Computed values

* SiMe3(OMe) adsorbed on dried amorphous SiO2, with strained, exposed Si and 1.4 free OH per nm², coverage 0.69 per nm², intact: r²SCAN+rVV10 (remark: this method missed its lab check; one small patch, and a learned potential made the glass; the surface is metastable, as it has a lower form) adsorption energy (negative if bound) -1.53 eV